First-principles data

Task: estimate the DFT (PBE) result for Ni₃Sn in No. 59 (remark: doubtful).
Answer: electronic density of states near the Fermi level (within about 0.2 eV) 0.680 states/eV per atom

Task: estimate the DFT (PBEsol) result for ZrSiC₂ in No. 186 (+3% biaxial strain in the (0001) plane).
Answer: a 3.384 Å, unit cell dimension c 11.05 Å, crystal density 4.343 g/cm³, average distance from each atom to its closest neighbor 1.988 Å, d_min(Si–first shell) 1.893 Å and longest Si bond length in the first coordination shell 2.031 Å

Q: What does HSE06 hybrid DFT give for a sheet of H2MnO2 (+2% biaxial strain in its plane)?
A: The highest spin magnetic moment among all atomic sites is 4.611 μ_B.

Q: What does DFT (PBEsol) give for NbRuS4 in P21/c (at 5 GPa)?
A: The mean atomic volume is 15.9 Å3/atom.